formula  symmetry  system  measured  functional  magnetic moment per atom [Bohr magnetons per atom]
FeNi3  I4/mmm, #139  lattice parameters set to FePd3 values  unstrained FeNi3 (Cu3Au type, Pm-3m): saturation moment per atom = 1.2 μB (0 K, ordered state)  HSE06  1.46
FeS6F2  P-1  spins alternating (001) planes  -  MS0  0.00